Simulation summary

HSE06 gives cubic IrAg (No. 221) a mean atomic volume of 15.5 Å³/atom.
r²SCAN predicts that monoclinic BaTa2S6 (No. 12) (under biaxial strain of +1% in the (100) plane) has a mean atomic volume of 27.4 Å³/atom.